{"compound": "near-interface V_Ga at HfO2/GaAs(110)", "system": "in GaAs, 3.3 Å off interface 2, lower face (110) of GaAs against HfO2, bonded to 4 As", "method": "TASK", "remark": "one site in one model; one charge is only metastable; a broken-symmetry spin state; the same calculation in HSE06 missed its lab check", "ε(0/-1) − E_VBM, GaAs [eV]": -0.03}
{"compound": "bare β-Ga2O3(010)", "system": "ordered monolayer of the carboxylic acid C11H5F17O2 (R-COOH → RCOO* + H*, R = 1H,1H,2H,2H-perfluorodecyl, H* on a surface anion), 1.46 molecules per nm², 1 per cell", "method": "r2SCAN+rVV10 on rev-vdW-DF2 geometries", "remark": "not checked against measurements; the uncoated surface has a lower, rebuilt form", "ΔE_rxn per molecule (vs uncoated surface + gas, negative if favourable) [eV]": -4.40}
{"compound": "Nb", "space_group": "Im-3m, cubic", "system": "diffusion of interstitial Ir", "method": "DFT (r2SCAN)", "remark": "not checked against measurements; activation energies built on it missed their lab check", "migration barrier in all three dimensions [eV]": 0.05}
{"compound": "rock salt GaN with Mg on 12.5% of the cation sites and W on 4.17% of the cation sites", "system": "stress-free, one quasi-random Ga40Mg6W2N48 cell", "method": "r2SCAN+rVV10", "Q_Bader(Ga), mean [e]": 1.75, "Q_Bader(Mg), mean [e]": 1.72, "Q_Bader(W), mean [e]": 2.62, "Q_Bader(N), mean [e]": -1.78}